Calculated properties

| Compound | Symmetry | System | Method | Remark | Result |
|---|---|---|---|---|---|
| amorphous In-Zn mixed oxide with a molar In-to-Zn ratio of 5:1 | - | In atom (bonded to 6 O; 3.67 Å from the defect) at interstitial H (charge +1; as a hydroxyl; nearest metals Zn at 2.4 Å, In at 2.6 Å, Zn at 2.7 Å, In at 2.7 Å and In at 2.8 Å) | LAK on r2SCAN geometries | such values missed their lab check, which had only other elements; a learned potential made the glass; the sign means little, as η is near 1 | ¹¹⁵In NQCC (C_Q) 119 MHz |
| niobium nitride (NbN) | P-6m2 | osmium diffusing by the vacancy mechanism, Nb-site substitutional–vacancy pair, vacancy also on the Nb site | DFT-r2SCAN | not checked against measurements; activation energies built on it missed their lab check | migration energy in the (001) plane 3.46 eV; upper-bound activation energy for migration in three dimensions 4.25 eV; highest saddle-point energy for solute jumps, relative to the most stable solute–vacancy pair 3.39 eV |
| cubic yttria | - | substitutional nickel on the yttrium site (Ni_Y), charge 0, spin 1/2, on the Y site with 6 O at a mean 2.28 Å, about Ci symmetry | DFT-HSE06 | - | integrated spin density summed over all Ni sites 1.12 electrons; integrated spin density summed over all O sites -0.13 electrons; integrated spin density summed over all Y sites 0.01 electrons |
| substitutional Si on the C site near the SiO2/4H-SiC(1-100) interface | - | 4-fold Si-coordinated site in 4H-SiC, 5.6 Å away from interface 1 | TASK | one site in one model; the same calculation in HSE06 missed its lab check | Hubbard U of the defect level, U_eff, with q = +1 as the middle charge state 0.35 eV |
| ZB gallium arsenide | - | tantalum in an interstitial position (Ta_i), net magnetization 2 μB (q = +1), 1 μB (q = 0) | HISS | such values missed their lab check | spectral width of the emission at T = 0 K (h⁺ capture, initial q = 0) 0.13 eV |
| rhodium silicide (RhSi) | Pnma | substitutional aluminum on the silicon site (Al_Si) | optB86b-vdW on r2SCAN geometries | not checked against measurements | defect formation energy of dissolved Al, chemical potentials fixed by bulk Al and bulk Si 0.13 eV |
| (0001) face of alpha-phase Al2O3, hydroxylated to 5.1 terminally bound and 5.1 bridge-bonded OH per nm² | - | C atom (in C9H24HfN3; bonded to 3 H and C; one of 3 alike) of the adsorbed product of the step O-H* + Hf(NEtMe)4 → O-Hf(NEtMe)3* + HNEtMe, 0.73 nm⁻² coverage | r2SCAN ΔSCF on r2SCAN+rVV10 geometries | not checked against measurements; the product may have lower forms | C 1s XPS chemical shift with respect to C bonded to 3 H and one C in gaseous tetrakis(ethylmethylamido)hafnium -0.41 eV; ΔEIS(C 1s) vs. C bonded to 3 H and C in gaseous Hf(NEtMe)4 0.10 eV; C 1s CLS final-state contribution (ref. C bonded to 3 H and C, gaseous Hf(NEtMe)4) -0.51 eV |
| protolytic ligand exchange Al(CH3CH(CH3)O)(CH3)(NH2) + NH3 → Al(CH3CH(CH3)O)(NH2)2 + CH4 in the gas phase | - | - | PW6B95-D3(BJ)//ωB97X-D3(BJ) | - | H(products) − H(reactants) at 298 K -83.7 kJ/mol |
| a 4-atom Pt cluster on bare TiC(100) | - | unreacted with the surface | DFT-PBEsol | the same calculation in r2SCAN+rVV10 missed its lab check | flat-lying to heaped or upright conversion energy 0.23 eV |
| one adsorbed Os atom on an Ir(100) substrate | - | - | r2SCAN+rVV10 | this method missed its lab check on barriers | lowest hopping diffusion barrier 1.428 eV; barrier for replacement of a surface-layer atom by the adatom (exchange process) 0.587 eV |
| amorphous In-Ga-Zn-O (In:Ga:Zn = 1:4:1) | - | In atom (bonded to 6 O; 2.52 Å from the defect) at interstitial H (charge -1; as a hydroxyl; nearest metals Zn at 2.3 Å, Ga at 2.3 Å, In at 2.5 Å, Ga at 2.8 Å and Ga at 3.0 Å) | DFT-r2SCAN | not checked against measurements; a learned potential made the glass; metals trap two of the electrons, and in HSE06 such forms are almost never as stable as charge +1; without the cell's charged background, about 0.2 eV higher per unit of positive charge; with the core hole its sign may differ | initial-state In 1s core-level binding energy shift relative to the In average in the defect-free film 0.25 eV; initial-state In 1s core-level binding energy shift relative to the same atom in the defect-free structure -0.25 eV |
| Na2Si2O5 glass | - | one H2 molecule, at one cell's bottleneck, in a ring of 3 Na, 3 Si and 6 O atoms, centred 0.63 Å from the nearest atom of the undisturbed glass, closest contact H to O 1.94 Å | rev-vdW-DF2 on r2SCAN+rVV10 geometries | not checked against measurements; a learned potential made the glass; bonds of the glass change; the top is approximate, as no saddle converged | activation energy for permeation, from the gas phase to the top of the easiest path through the glass 0.89 eV; energy barrier for diffusion along the easiest path through the glass (highest point minus lowest-energy site) 0.97 eV |
| zirconium diboride (ZrB2) | P6/mmm | vanadium diffusing by the vacancy mechanism, Zr-site substitutional–vacancy pair, vacancy also on the Zr site | optB86b-vdW on r2SCAN geometries | not checked against measurements; may not be converged with the cell's size | binding energy of the solute–vacancy pair (positive values mean binding) 0.39 eV |
| α-quartz GeO2 | P3121 | F on O's site, net spin 1 μB at charge 0 and 0 μB at charge -1, in a metastable form at charge 0 | DFT-r2SCAN | one charge is never the lowest (negative U); it has rearranged away from the named sites; one vibration describes it poorly; from an extrapolated curve; such values missed their lab check | Huang–Rhys factor for lattice relaxation after the charge-state change 0 → -1, evaluated in charge state -1 72 |
| gas-phase reaction Ti(CH3O)2Cl2 + CH3OH → Ti(CH3O)3Cl + HCl | - | - | PBE0-D3(BJ)//ωB97X-D3(BJ) | the same calculation in ωB97M-V missed its lab check on transition metals' reaction enthalpies | H(products) − H(reactants) at 298 K 17.6 kJ/mol |
| amorphous In-Zn mixed oxide with a molar In-to-Zn ratio of 2:1 | - | In atom (bonded to 4 O; 3.82 Å from the defect) at an O vacancy with one H 2.7 Å away (charge -1; as H on metal; the missing O was bonded to 3 In and 1 Zn; the metals nearest to the vacant site are In at 1.5 Å, In at 2.1 Å, Zn at 2.2 Å, In at 2.4 Å and In at 3.7 Å) | HSE06 on r2SCAN geometries | such values missed their lab check, which had only other elements; a learned potential made the glass; it may ionize in a larger cell; metals trap two of the electrons, and in HSE06 such forms are almost never as stable as charge +1; the sign means little, as η is near 1 | ¹¹⁵In NQCC (C_Q) -262 MHz |
| CH3CH2I* → CH3CHI* + H* step on the (0001) facet of Ru precovered with 1.3 DMBD per nm² | - | 1.59 nm² cell, dmbd: 2,3-dimethylbutadiene | rev-vdW-DF2 | this method missed its lab check on clean surfaces' barriers; any barrier to entering the layer is left out; only an estimate, as no saddle converged; further bonds break past the saddle; the top lies below the separated reactants or products | transition-state energy relative to the gas-phase reactant -0.63 eV |
| amorphous In-Ga-Zn-O (In:Ga:Zn = 2:3:1) | - | O atom (neighbours Ga at 1.83 Å (which has 4 O), Ga at 1.87 Å (5 O), In at 2.06 Å (6 O)), pristine, quenched model 3, 1 eV broadening, energies calibrated against the measured ZnO peak | r2SCAN with a full core hole | such values missed their lab check; a learned potential made the glass | onset energy of the oxygen K-edge NEXAFS spectrum at the 0.25 Mb level 532.57 eV; centroid energy of the O K-edge absorption spectrum between 528 and 548 eV 538.98 eV; energy of the 1st of 4 peaks in the oxygen K-edge X-ray absorption spectrum 534.5 eV; energy of the 2nd of 4 peaks in the O K-edge XANES 538.1 eV; O K-edge absorption peak energy (3rd of 4 peaks) 540.8 eV; location of the 4th of 4 maxima in the O K-edge absorption cross-section 546.0 eV |
| (NH2 + H)/AlN(10-10) at full coverage (one NH2 atop each surface Al, one H atop each surface N) | - | band of the bend of NH bonded to Al and Hf (mixed with the symmetric N-C stretch of CH3 bonded to N; the higher in wavenumber of 2 such; one mode per cell) at the reacting site after the step N-H* + Hf(NMe2)4 → N-Hf(NMe2)3* + HNMe2, 0.9 nm² surface cell | r2SCAN+rVV10 | noisy force constants; the product may have lower forms | contribution of the assigned motion to the band 46 % |
| hydroxylated α-cristobalite SiO2(101) (single silanols, 4.9 OH/nm²) | - | reaction O-SiH2(NEt2)* + N2H4 → O-SiH2(NHNH2)* + HNEt2 (co-reactant's ligand exchange; following O-H* + SiH2(NEt2)2 → O-SiH2(NEt2)* + HNEt2; the grafted Si is bonded to one O of the surface), cell area 1.63 nm² | r2SCAN+rVV10 | - | outward dipole of the supercell after the reaction and removal of any gaseous by-product, minus that of the pre-reaction surface 0.12 e Å |
| palladium (111) surface, bare before adsorption, with 7.6 × 10¹⁴ Br atoms/cm² adsorbed | - | reaction HBr(g) → Br(surface) + 1/2 H2(g), 0.79 nm² supercell | rev-vdW-DF2//r2SCAN+rVV10 | r2SCAN+rVV10 missed its lab check; a rebuilt layer, which a real surface needn't reach; its electronic state is in doubt; r2SCAN+rVV10's magnetism here may be an artefact | average reaction energy from zero to this coverage -0.91 eV |
| a 4-atom Ni cluster on hydroxylated monoclinic HfO2(-111), with 2.3 terminal OH and 2.3 bridging OH per nm² | - | unreacted with the surface | DFT-PBEsol | the same calculation in r2SCAN+rVV10 missed its lab check | flat-lying to heaped or upright conversion energy -0.79 eV |
| MeCpH adsorbed on Si-terminated HfSi(210) (axes b < c < a) | - | MeCpH: 1-methylcyclopentadiene | rev-vdW-DF2 | - | closest C(ads)–Hf(surf) contact 2.49 Å; closest C(ads)–Si(surf) contact 1.94 Å; r_max(C–C), adsorbate-internal bonds 1.55 Å |
| diamond (carbon) | - | substitutional molybdenum dopant (Mo_C), charge -1, spin 1/2, about D2d symmetry, nucleus: C with 4 C at 1.50 to 1.56 Å, 2.57 Å from the atom with the most spin, mean of 4 alike | r2SCAN on HSE06 geometries | in a test radical the isotropic part was over 25% off the all-electron value | isotropic ¹³C hyperfine coupling constant 52.8 MHz; anisotropic ¹³C HFC A_aniso (A∥ = A_iso + 2A_aniso) 2.34 MHz |